Formula	Space group	System	Functional	Remark	Total magnetic moment per atom [μB/atom]
Co2 Ni4 Zr1	-	(101)-oriented film, ca. 11 Å thick, in the ordered crystal's own setting, outermost Ni sites occupied by Au	hybrid DFT (HSE06)	-	0.67
Mn1 Ni2 Zn1	No. 225	-	r²SCAN+rVV10	-	1.25
NpPd2Si2	I4/mmm	-	r²SCAN-L	not the ground state	0.76
Fe1 Zn4 Zr5	No. 123	(110) face, thickness t = 9.2 Å	hybrid DFT (HSE06)	-	0.37
Cu4 Ni4 Ru1	No. 139	-	HSE12s	-	0.61
Fe1 H3 Na1	No. 194	(11-20) face, thickness t = 10.0 Å	DFT-PBEsol	-	0.34
Fe4PtNi	-	(110) film, about 8 Å thick (on the ordered crystal's own axes), with Cu for the outermost Fe	HSEsol	-	1.23
VFe3	Fmmm	-	DFT (r2SCAN)	doubtful	1.47
Eu1 Ge4 In2 Ir4	No. 121	-	DFT-PBEsol	-	0.63
Fe1 Zn2	No. 141	(001) face, thickness t = 16.3 Å	DFT (r2SCAN)	-	0.87
Al5 Cu4 Rh1	-	(110)-oriented film, parent-cubic {310} orientation, thickness of about 9 Å, with replacement of the outermost copper by cobalt	hybrid DFT (HSE06)	doubtful	0.18
Ga1 V2	-	(110)-oriented film, thickness ~11 Å, Al replacing the outermost Ga atoms	DFT (LDA)	-	0.18
Cr1 O6 Os1 Tl1	No. 149	(11-20) face, thickness t = 10.2 Å	PBEsol+U	-	0.22
Cu2 Ni2 Ru1	No. 166	(11-20) face, thickness t = 6.4 Å	WC	-	0.16
Se6 Ti2 V1	No. 12	-	HSE06+D3(BJ)	-	0.18
Fe3N2	Pnma	(001) surface, 22.0 Å film	DFT (r2SCAN)	-	1.69